{"compound": "RuFeIrSi", "space_group": "F4̄3m, cubic", "system": "(110)-oriented surface, film thickness 8.3 Å", "method": "vdW-DF-cx", "density of states within about 0.2 eV of the Fermi level [states/eV per atom]": 0.850, "spin polarisation near the Fermi level [%]": -1.07, "largest spin moment on one atom [μB]": 3.183}
{"compound": "SnGe", "space_group": "P6₃/mmc, hexagonal", "system": "(0001)-oriented surface, 14.1 Å thick hydrogen-passivated film", "method": "optB88-vdW", "density of states within about 0.2 eV of the Fermi level [states/eV per atom]": 0.026}
{"compound": "LaRh2Zn5", "space_group": "Immm", "system": "(010) surface, 3.7 Å film", "method": "HSEsol", "remark": "doubtful", "density of states within about 0.2 eV of the Fermi level [states/eV per atom]": 0.336}
{"compound": "Au₈Al", "space_group": "I4/mmm, tetragonal", "method": "BEEF-vdW", "density of states within about 0.2 eV of the Fermi level [states/eV per atom]": 0.305}
{"compound": "YTi₂Al₄", "space_group": "I4/mmm, tetragonal", "system": "(100)-oriented surface, film thickness 3.4 Å", "method": "r²SCAN", "density of states within about 0.2 eV of the Fermi level [states/eV per atom]": 1.310}
{"compound": "TiCo₅", "space_group": "Cmmm, orthorhombic", "method": "optB88-vdW", "density of states within about 0.2 eV of the Fermi level [states/eV per atom]": 1.017, "spin polarisation near the Fermi level [%]": -46.96, "largest spin moment on one atom [μB]": 1.303}
{"compound": "Mg2Y3Sc", "space_group": "P4/mmm", "method": "HSE06", "density of states within about 0.2 eV of the Fermi level [states/eV per atom]": 1.028}
{"compound": "MgAg₈Sn₂", "space_group": "C2/m, monoclinic", "system": "(110)-oriented surface, film thickness 7.9 Å", "method": "MS-B86bl", "density of states within about 0.2 eV of the Fermi level [states/eV per atom]": 0.423}
{"compound": "Ca₃Pd₂Ga₃Ge", "space_group": "P6̄2m, hexagonal", "system": "(101̄0)-oriented surface, film thickness 6.3 Å", "method": "PBEsol", "density of states within about 0.2 eV of the Fermi level [states/eV per atom]": 0.353}
{"compound": "Pt₂NiGe₄", "space_group": "R3̄m, rhombohedral", "system": "(112̄0)-oriented surface, film thickness 9.8 Å", "method": "SOGGA", "density of states within about 0.2 eV of the Fermi level [states/eV per atom]": 0.466}
{"compound": "La2Y3", "space_group": "R-3m", "system": "(11-20) surface, 7.2 Å film", "method": "HSE06", "density of states within about 0.2 eV of the Fermi level [states/eV per atom]": 1.227}
{"compound": "PdCd", "space_group": "P4/mmm, tetragonal", "system": "(110)-oriented surface, film thickness 4.2 Å", "method": "PBEsol", "density of states within about 0.2 eV of the Fermi level [states/eV per atom]": 0.377}
{"compound": "Ca2Pt2Cd", "space_group": "Immm", "system": "(010) surface, 8.7 Å film", "method": "BEEF-vdW", "density of states within about 0.2 eV of the Fermi level [states/eV per atom]": 0.473}
{"compound": "Ni2PTe2", "space_group": "P63/mmc", "system": "sheet, 3 layers", "method": "r2SCAN+D3(BJ)", "density of states within about 0.2 eV of the Fermi level [states/eV per atom]": 0.499}
{"compound": "NpAsS", "space_group": "P4/nmm, tetragonal", "system": "(100)-oriented surface, film thickness 5.7 Å", "method": "PBEsol+D3(BJ)", "density of states within about 0.2 eV of the Fermi level [states/eV per atom]": 2.135, "spin polarisation near the Fermi level [%]": 95.66, "largest spin moment on one atom [μB]": 3.213}
{"compound": "HfZrMoZn", "space_group": "P4mm, tetragonal", "system": "(110)-oriented surface, film thickness 9.5 Å", "method": "HSE06", "density of states within about 0.2 eV of the Fermi level [states/eV per atom]": 0.754}
{"compound": "Au₄InSnSb₂", "space_group": "I4/mmm, tetragonal", "method": "optB88-vdW", "remark": "doubtful", "density of states within about 0.2 eV of the Fermi level [states/eV per atom]": 0.493}
{"compound": "V₅Ni", "space_group": "Cmmm, orthorhombic", "system": "(010)-oriented surface, film thickness 12.0 Å", "method": "PBEsol", "density of states within about 0.2 eV of the Fermi level [states/eV per atom]": 1.555}
{"compound": "MgSc₃In₂", "system": "slab cut parallel to the (110) plane, thickness of about 8 Å, with substitution of the outermost In by Al", "method": "HSE06", "density of states within about 0.2 eV of the Fermi level [states/eV per atom]": 0.790}
{"compound": "Pd2Ge3", "space_group": "Pnma", "system": "(001) surface, 12.6 Å film", "method": "optB88-vdW", "density of states within about 0.2 eV of the Fermi level [states/eV per atom]": 0.340}
{"compound": "NpRh₂Ge₂", "space_group": "I4/mmm, tetragonal", "method": "PBEsol", "density of states within about 0.2 eV of the Fermi level [states/eV per atom]": 1.828, "spin polarisation near the Fermi level [%]": 75.10, "largest spin moment on one atom [μB]": 3.631}
{"compound": "NbVMo₂B₄", "space_group": "Amm2, orthorhombic", "system": "(010)-oriented surface, film thickness 4.7 Å", "method": "HSE06", "density of states within about 0.2 eV of the Fermi level [states/eV per atom]": 0.499}
{"compound": "Ti₅AuIn₄", "space_group": "P4/mmm, tetragonal", "system": "(110)-oriented surface, film thickness 8.3 Å", "method": "PBEsol", "density of states within about 0.2 eV of the Fermi level [states/eV per atom]": 1.258}
{"compound": "MoCo₃Al₂", "space_group": "P4/mmm, tetragonal", "system": "(101)-oriented surface, film thickness 7.9 Å", "method": "v2-sregTM", "density of states within about 0.2 eV of the Fermi level [states/eV per atom]": 0.732}
{"compound": "Y2Ni3", "space_group": "Cmce", "system": "(110) surface, 6.6 Å film", "method": "LDA", "density of states within about 0.2 eV of the Fermi level [states/eV per atom]": 0.771}
{"compound": "Ca₅PdAu₄", "system": "slab cut parallel to the (110) plane, thickness of about 8 Å, with substitution of the outermost Au by Cu", "method": "optPBE-vdW", "density of states within about 0.2 eV of the Fermi level [states/eV per atom]": 0.590}
{"compound": "W4B3", "space_group": "C2/m", "system": "(010) surface, 7.7 Å film", "method": "HSE06", "density of states within about 0.2 eV of the Fermi level [states/eV per atom]": 0.416}
{"compound": "NiAu₂Zn", "system": "slab cut parallel to the (110) plane, thickness of about 8 Å, with substitution of the outermost Au by Ag", "method": "r²SCAN", "density of states within about 0.2 eV of the Fermi level [states/eV per atom]": 0.481}
{"compound": "Cd₄HgO₅", "space_group": "I4/m, tetragonal", "system": "(001)-oriented surface, film thickness 4.7 Å", "method": "r²SCAN", "density of states within about 0.2 eV of the Fermi level [states/eV per atom]": 0.150}
{"compound": "InSb", "system": "slab cut parallel to the (110) plane, thickness of about 8 Å, with substitution of the outermost Sb by As", "method": "SCAN+rVV10", "density of states within about 0.2 eV of the Fermi level [states/eV per atom]": 0.967}
{"compound": "BaLaNi₂As₂", "space_group": "P3̄m1, trigonal", "method": "vdW-DF-C09", "density of states within about 0.2 eV of the Fermi level [states/eV per atom]": 0.499}
{"compound": "MgAg₂Zn", "space_group": "Fm3̄m, cubic", "system": "(110)-oriented surface, film thickness 9.0 Å", "method": "PBEsol", "density of states within about 0.2 eV of the Fermi level [states/eV per atom]": 0.340}